- gas-phase reaction BiBr → Bi + Br: a collision-limit estimate on r2SCAN-D4//PBE0-D3(BJ) (remark: not checked against measurements; spin-orbit coupling is treated only roughly) upper-bound log10 k(p→∞) at 200 °C, with k in s⁻¹ -13.9, upper-bound log10 k(p→∞) at 300 °C, with k in s⁻¹ -8.9, upper-bound log10 k(p→∞) at 400 °C, with k in s⁻¹ -5.4
- gas-phase reaction AlBr3(NCMe) → AlBr3 + MeCN, NCMe: acetonitrile: a collision-limit estimate on ωB97M(2)//PBE0-D3(BJ) (remark: not checked against measurements) upper-bound log10 k(p→∞) at 200 °C, with k in s⁻¹ 5.1, upper-bound log10 k(p→∞) at 300 °C, with k in s⁻¹ 7.3, upper-bound log10 k(p→∞) at 400 °C, with k in s⁻¹ 8.9
- the gas-phase reaction Mo(CO)5(thf) → Mo(CO)5 + THF, thf: tetrahydrofuran: a collision-limit estimate on ωB97M-V//PBE0-D3(BJ) (remark: not checked against measurements) upper-bound log10 k(p→∞) at 200 °C, with k in s⁻¹ 7.1, upper-bound log10 k(p→∞) at 300 °C, with k in s⁻¹ 9.1, upper-bound log10 k(p→∞) at 400 °C, with k in s⁻¹ 10.5
- gas-phase reaction InH2(NEt2) → InH(NEt2) + H: a collision-limit estimate on ωB97M(2)//PBE0-D3(BJ) (remark: not checked against measurements) upper-bound log10 k(p→∞) at 200 °C, with k in s⁻¹ -16.4, upper-bound log10 k(p→∞) at 300 °C, with k in s⁻¹ -10.6, upper-bound log10 k(p→∞) at 400 °C, with k in s⁻¹ -6.6
- the gas-phase reaction IrBr3 → IrBr2 + Br: a collision-limit estimate on ωB97M-V//PBE0-D3(BJ) (remark: not checked against measurements; a ground state's spin is unsure; spin-orbit coupling is treated only roughly) upper-bound log10 k(p→∞) at 200 °C, with k in s⁻¹ -4.3, upper-bound log10 k(p→∞) at 300 °C, with k in s⁻¹ -0.9, upper-bound log10 k(p→∞) at 400 °C, with k in s⁻¹ 1.4
- gas-phase reaction ScCp2(OEt) → ScCp2 + OEt: a collision-limit estimate on PBE0-D3(BJ) (remark: not checked against measurements) upper-bound log10 k(p→∞) at 200 °C, with k in s⁻¹ -25.7, upper-bound log10 k(p→∞) at 300 °C, with k in s⁻¹ -17.7, upper-bound log10 k(p→∞) at 400 °C, with k in s⁻¹ -12.1
- the gas-phase reaction Si(NMe2)3(dmae) → Si(NMe2)3 + dmae, dmae: 2-dimethylaminoethoxo: a collision-limit estimate on r2SCAN-D4//PBE0-D3(BJ) (remark: not checked against measurements) upper-bound log10 k(p→∞) at 200 °C, with k in s⁻¹ -27.1, upper-bound log10 k(p→∞) at 300 °C, with k in s⁻¹ -18.5, upper-bound log10 k(p→∞) at 400 °C, with k in s⁻¹ -12.5
- gas-phase reaction Si(NHiPr)(OMe)3 → Si(OMe)3 + NHiPr: a collision-limit estimate on PBE0-D3(BJ) (remark: not checked against measurements) upper-bound log10 k(p→∞) at 200 °C, with k in s⁻¹ -28.0, upper-bound log10 k(p→∞) at 300 °C, with k in s⁻¹ -19.5, upper-bound log10 k(p→∞) at 400 °C, with k in s⁻¹ -13.6
- gas-phase reaction TaH3 → TaH2 + H: a collision-limit estimate on r2SCAN-D4//PBE0-D3(BJ) (remark: not checked against measurements; spin-orbit coupling is treated only roughly) upper-bound log10 k(p→∞) at 200 °C, with k in s⁻¹ -17.3, upper-bound log10 k(p→∞) at 300 °C, with k in s⁻¹ -11.4, upper-bound log10 k(p→∞) at 400 °C, with k in s⁻¹ -7.3
- gas-phase reaction [AlMe2(NEtMe)]2 → 2 AlMe2(NEtMe): a collision-limit estimate on CCSD(T)//PBE0-D3(BJ) (remark: not checked against measurements) upper-bound log10 k(p→∞) at 200 °C, with k in s⁻¹ -3.6, upper-bound log10 k(p→∞) at 300 °C, with k in s⁻¹ 0.7, upper-bound log10 k(p→∞) at 400 °C, with k in s⁻¹ 3.6
- gas-phase reaction W(PF3)5 → W(PF3)4 + PF3: a collision-limit estimate on CCSD(T)//PBE0-D3(BJ) (remark: not checked against measurements) upper-bound log10 k(p→∞) at 200 °C, with k in s⁻¹ -2.4, upper-bound log10 k(p→∞) at 300 °C, with k in s⁻¹ 1.1, upper-bound log10 k(p→∞) at 400 °C, with k in s⁻¹ 3.6
- the gas-phase reaction ZnCl(iPr-amd) → ZnCl + iPr-amd, iPr-amd: N,N'-diisopropylacetamidinato: a collision-limit estimate on r2SCAN-D4//PBE0-D3(BJ) (remark: not checked against measurements) upper-bound log10 k(p→∞) at 200 °C, with k in s⁻¹ -19.5, upper-bound log10 k(p→∞) at 300 °C, with k in s⁻¹ -12.8, upper-bound log10 k(p→∞) at 400 °C, with k in s⁻¹ -8.0
- gas-phase reaction SeH(OEt) → SeH + OEt: a collision-limit estimate on PBE0-D3(BJ) (remark: not checked against measurements) upper-bound log10 k(p→∞) at 200 °C, with k in s⁻¹ -4.2, upper-bound log10 k(p→∞) at 300 °C, with k in s⁻¹ -0.3, upper-bound log10 k(p→∞) at 400 °C, with k in s⁻¹ 2.4
- gas-phase reaction Sb(OiPr)3 → Sb(OiPr)2 + OiPr: a collision-limit estimate on CCSD(T)//PBE0-D3(BJ) (remark: not checked against measurements) upper-bound log10 k(p→∞) at 200 °C, with k in s⁻¹ -16.7, upper-bound log10 k(p→∞) at 300 °C, with k in s⁻¹ -10.2, upper-bound log10 k(p→∞) at 400 °C, with k in s⁻¹ -5.7
- gas-phase reaction Se(vinyl)2 → Se(vinyl) + vinyl: a collision-limit estimate on ωB97M(2)//PBE0-D3(BJ) (remark: not checked against measurements) upper-bound log10 k(p→∞) at 200 °C, with k in s⁻¹ -14.9, upper-bound log10 k(p→∞) at 300 °C, with k in s⁻¹ -9.0, upper-bound log10 k(p→∞) at 400 °C, with k in s⁻¹ -4.9
- gas-phase reaction IrCp(CO)(PF3) → IrCp(PF3) + CO: a collision-limit estimate on CCSD(T)//PBE0-D3(BJ) (remark: not checked against measurements) upper-bound log10 k(p→∞) at 200 °C, with k in s⁻¹ -13.7, upper-bound log10 k(p→∞) at 300 °C, with k in s⁻¹ -8.1, upper-bound log10 k(p→∞) at 400 °C, with k in s⁻¹ -4.1
- gas-phase reaction CH3 → CH2 + H: a collision-limit estimate on ωB97M(2)//PBE0-D3(BJ) (remark: not checked against measurements) upper-bound log10 k(p→∞) at 200 °C, with k in s⁻¹ -34.0, upper-bound log10 k(p→∞) at 300 °C, with k in s⁻¹ -25.1, upper-bound log10 k(p→∞) at 400 °C, with k in s⁻¹ -18.9
- gas-phase reaction ZnCl(Me-amd) → ZnCl + Me-amd, Me-amd: N,N'-dimethylacetamidinato: a collision-limit estimate on ωB97M(2)//PBE0-D3(BJ) (remark: not checked against measurements) upper-bound log10 k(p→∞) at 200 °C, with k in s⁻¹ -22.4, upper-bound log10 k(p→∞) at 300 °C, with k in s⁻¹ -15.2, upper-bound log10 k(p→∞) at 400 °C, with k in s⁻¹ -10.2
- gas-phase reaction CBr → C + Br: a collision-limit estimate on PBE0-D3(BJ) (remark: not checked against measurements) upper-bound log10 k(p→∞) at 200 °C, with k in s⁻¹ -23.0, upper-bound log10 k(p→∞) at 300 °C, with k in s⁻¹ -16.3, upper-bound log10 k(p→∞) at 400 °C, with k in s⁻¹ -11.7
- gas-phase reaction Hf(NMe2)3(OMe) → Hf(NMe2)3 + OMe: a collision-limit estimate on r2SCAN-D4//PBE0-D3(BJ) (remark: not checked against measurements) upper-bound log10 k(p→∞) at 200 °C, with k in s⁻¹ -34.2, upper-bound log10 k(p→∞) at 300 °C, with k in s⁻¹ -25.0, upper-bound log10 k(p→∞) at 400 °C, with k in s⁻¹ -18.5
- gas-phase reaction AlH3(CO) → AlH3 + CO: a collision-limit estimate on CCSD(T)//PBE0-D3(BJ) (remark: not checked against measurements) upper-bound log10 k(p→∞) at 200 °C, with k in s⁻¹ 11.9, upper-bound log10 k(p→∞) at 300 °C, with k in s⁻¹ 12.6, upper-bound log10 k(p→∞) at 400 °C, with k in s⁻¹ 13.1
- the gas-phase reaction SnMe2(OMe)2 → SnMe(OMe)2 + Me: a collision-limit estimate on CCSD(T)//PBE0-D3(BJ) (remark: not checked against measurements) upper-bound log10 k(p→∞) at 200 °C, with k in s⁻¹ -13.2, upper-bound log10 k(p→∞) at 300 °C, with k in s⁻¹ -7.6, upper-bound log10 k(p→∞) at 400 °C, with k in s⁻¹ -3.7
- the gas-phase reaction Rh(allyl)(CO)3 → Rh(allyl)(CO)2 + CO: a collision-limit estimate on PBE0-D3(BJ) (remark: not checked against measurements) upper-bound log10 k(p→∞) at 200 °C, with k in s⁻¹ 12.2
- gas-phase reaction RhH(PF3)4 → Rh(PF3)4 + H: a collision-limit estimate on r2SCAN-D4//PBE0-D3(BJ) (remark: not checked against measurements) upper-bound log10 k(p→∞) at 200 °C, with k in s⁻¹ -16.0, upper-bound log10 k(p→∞) at 300 °C, with k in s⁻¹ -10.1, upper-bound log10 k(p→∞) at 400 °C, with k in s⁻¹ -5.9
- the gas-phase reaction Ga(NH2)2(NMe2) → Ga(NH2)2 + NMe2: a collision-limit estimate on PBE0-D3(BJ) (remark: not checked against measurements) upper-bound log10 k(p→∞) at 200 °C, with k in s⁻¹ -13.8, upper-bound log10 k(p→∞) at 300 °C, with k in s⁻¹ -8.1, upper-bound log10 k(p→∞) at 400 °C, with k in s⁻¹ -4.0
- gas-phase reaction Ni(CO)3(py) → Ni(CO)2(py) + CO, py: pyridine: a collision-limit estimate on ωB97M(2)//PBE0-D3(BJ) (remark: not checked against measurements) upper-bound log10 k(p→∞) at 200 °C, with k in s⁻¹ 2.1, upper-bound log10 k(p→∞) at 300 °C, with k in s⁻¹ 4.7, upper-bound log10 k(p→∞) at 400 °C, with k in s⁻¹ 6.6
- gas-phase reaction Ta(OH)2 → Ta(OH) + OH: a collision-limit estimate on ωB97M-V//PBE0-D3(BJ) (remark: not checked against measurements; spin-contaminated; a ground state's spin is unsure; spin-orbit coupling is treated only roughly) upper-bound log10 k(p→∞) at 200 °C, with k in s⁻¹ -44.1, upper-bound log10 k(p→∞) at 300 °C, with k in s⁻¹ -33.4, upper-bound log10 k(p→∞) at 400 °C, with k in s⁻¹ -25.9
- the gas-phase reaction [InH2Me]2 → 2 InH2Me: a collision-limit estimate on ωB97M(2)//PBE0-D3(BJ) (remark: not checked against measurements) upper-bound log10 k(p→∞) at 200 °C, with k in s⁻¹ 7.5, upper-bound log10 k(p→∞) at 300 °C, with k in s⁻¹ 9.5, upper-bound log10 k(p→∞) at 400 °C, with k in s⁻¹ 10.8
- gas-phase reaction Fe(CO)4(NH3) → Fe(CO)3(NH3) + CO: a collision-limit estimate on r2SCAN-D4//PBE0-D3(BJ) (remark: not checked against measurements; a ground state's spin is unsure) upper-bound log10 k(p→∞) at 200 °C, with k in s⁻¹ 3.6, upper-bound log10 k(p→∞) at 300 °C, with k in s⁻¹ 6.3, upper-bound log10 k(p→∞) at 400 °C, with k in s⁻¹ 8.2
- the gas-phase reaction GaEt3(NCMe) → GaEt3 + MeCN, NCMe: acetonitrile: a collision-limit estimate on PBE0-D3(BJ) (remark: not checked against measurements) upper-bound log10 k(p→∞) at 200 °C, with k in s⁻¹ 12.2
- gas-phase reaction Cu(hfac)(py) → Cu(hfac) + pyridine, hfac: hexafluoroacetylacetonato, py: pyridine: a collision-limit estimate on r2SCAN-D4//PBE0-D3(BJ) (remark: not checked against measurements) upper-bound log10 k(p→∞) at 200 °C, with k in s⁻¹ -0.6, upper-bound log10 k(p→∞) at 300 °C, with k in s⁻¹ 2.8, upper-bound log10 k(p→∞) at 400 °C, with k in s⁻¹ 5.1
- gas-phase reaction BBr3(NH2Me) → BBr3 + MeNH2: a collision-limit estimate on r2SCAN-D4//PBE0-D3(BJ) (remark: not checked against measurements) upper-bound log10 k(p→∞) at 200 °C, with k in s⁻¹ 4.0, upper-bound log10 k(p→∞) at 300 °C, with k in s⁻¹ 6.6, upper-bound log10 k(p→∞) at 400 °C, with k in s⁻¹ 8.3